Simulation summary

HSE06 ΔSCF on r²SCAN+rVV10 geometries run on hydroxylated α-Al2O3(0001) (15.3 bridging OH/nm²), Ni atom (in C5H5Ni; bonded to 5 C, and to 3 O of the surface) of the adsorbed product of the step O-H* + NiCp2 → O-Ni(C5H5)* + CpH, θ = 0.73 nm⁻² (remark: its lab check passed, but had no case like this; its calibration, in a metal, may not carry over; the product may have lower forms; about the mean of a spin-split line; functionals disagree widely; less sure for a transition metal in a compound) finished: Ni 2p3/2 binding energy (referenced to the vacuum level of the adsorbate-free surface, calibrated to one measured line) = 859.24 eV
r²SCAN ΔSCF on r²SCAN+rVV10 geometries run on clean (010) face of orthorhombic NiSi (Pnma, shortest axis b), surface Ni atom (bonded to H and 5 Si, and to Si of the adsorbate; 0.2 Å above the adsorbate-free surface's top heavy atom) beside intact adsorbed SiH3(NMe2), θ = 0.89 nm⁻² (remark: its lab check passed, but had no case like this; the thin slab distorts; the surface is metastable, as it has a lower form; its calibration, in a metal, may not carry over) finished: Ni 2p3/2 binding energy (referenced to the Fermi level, calibrated to one measured line) = 853.28 eV